Computed values

optB88-vdW run on SbAt3 (space group R-3), sheet, 1 layer finished: calculated band gap = 1.73 eV
SCAN+rVV10 run on HfTi3O8 (space group #8), neutral missing Ti atom (V(Ti)) (site 2 of 3), 36-atom host supercell, chemical potentials taken from the elemental phases (remark: doubtful: it includes the strain energy of another functional's geometry) finished: formation energy = 16.68 eV
r²SCAN run on KGdS2 (11-20) surface (space group #166), slab thickness = 8.1 Å finished: electron affinity = 2.15 eV
rVV10 run on SnGeBi2Te5 (space group R3m), neutral Ge-on-Sn antisite, 36-atom cell, from the pure elements finished: formation energy = 0.38 eV
HSE06 run on Ga5As3Sb2 (space group I-4m2), neutral Sb vacancy, 30-atom cell finished: calculated widest gap near the Fermi level = 0.476 eV, calculated gap between filled and empty levels = 0.000 eV; vs experiment: GaAs0.6Sb0.4 (alloy, F-43m): band gap 0.95 eV (298 K, E0 transition; flash-evaporated films and bulk samples, optical measurement)
PBEsol run on Mg5S3Se2 (space group #71) (remark: doubtful) finished: electron effective mass = 0.32 electron masses
SevenNet-0 (machine-learned potential) run on RhNi3 (space group #221) finished: volume = 11.8 Å³ per atom
vdW-DF3-opt1 run on Ti3MoCu2 (space group P4/mmm) (remark: doubtful: it includes the strain energy of another functional's geometry) finished: formation energy = -0.12 eV per atom
optB88-vdW run on Mg2Zn3O5 (space group #8), Mn-for-Zn substitution (Mn(Zn)) (site 1 of 2), 1 out of 9 (remark: doubtful: it includes the strain energy of another functional's geometry) finished: substitution energy = 0.30 eV
LDA run on CoAu3Al6 (11-20) surface (space group #156), slab thickness = 6.3 Å (remark: doubtful) finished: density of states within about 0.2 eV of the Fermi level = 0.466 states/eV per atom
r2SCAN+SOC run on AlB2-type TaB2, Br-for-B substitution (Br(B)), 1 out of 16 finished: density of states within about 0.4 eV of the Fermi level = 0.275 states/eV per atom
PBEsol+DMFT run on Cs3FeBr5 (space group #140) finished: largest lasting moment of a d shell in the paramagnet = 3.863 μB, largest instantaneous moment of a d shell = 3.882 μB
vdW-DF2 run on Cu3In2 (space group #164), neutral missing Cu atom (V(Cu)) (11-fold site), Cu-rich limit, 45-atom supercell (remark: doubtful: it includes the strain energy of another functional's geometry) finished: formation energy = -0.72 eV
HSE06 run on In7AlP4As4 (space group Cmm2), neutral P-on-As antisite (next to 4 In), 32-atom cell finished: calculated widest gap near the Fermi level = 1.139 eV, calculated gap between filled and empty levels = 1.139 eV
PBEsol run on MnCo5 (110) surface (space group #123), slab thickness = 5.2 Å finished: work function = 4.76 eV
r²SCAN run on SrNiAs2 (space group #15), Ge-for-As substitution (Ge(As)) (4-fold site), 1 out of 16 finished: density of states within about 0.4 eV of the Fermi level = 0.400 states/eV per atom
PBEsol run on Mo5Cr4 (space group I4/mmm), neutral Mo vacancy (8-fold site), 27-atom cell finished: density of states within about 0.4 eV of the Fermi level = 0.825 states/eV per atom
r2SCAN+rVV10 run on KP2BiSe6 (space group #4), neutral Se antisite on the Bi site (Se(Bi)), 40-atom host supercell, chemical potentials taken from the elemental phases finished: formation energy = 2.50 eV
PET-OMAD-S (machine-learned potential) run on Pt8PdCu2 (100) surface (space group #12), slab thickness = 13.4 Å finished: surface energy = 2.03 J/m²
PBEsol run on SrMg2AuGa (space group #107), neutral Au antisite on the Ga site (Au(Ga)), supercell of 25 atoms finished: density of states within about 0.4 eV of the Fermi level = 0.534 states/eV per atom
MS-B86bl run on AgIn2SbTe2 (space group Cm), Pb substituting for In, 1 in 12 (remark: doubtful: it includes the strain energy of another functional's geometry) finished: substitution energy = 0.67 eV
BLYP run on WGe2 (space group #139), Ru-for-W substitution (Ru(W)), 1 out of 9 (remark: doubtful: it includes the strain energy of another functional's geometry) finished: substitution energy = -0.19 eV
HSE06 run on Ta (0001) surface (space group #194), slab thickness = 9.3 Å finished: calculated band gap = 0.00 eV; vs experiment: bulk Ta (phase not stated): band gap 0 eV (a metal, no gap)
HSE06 run on WO2F2 (space group #9), ultrathin sheet, 1L finished: electron affinity = 6.52 eV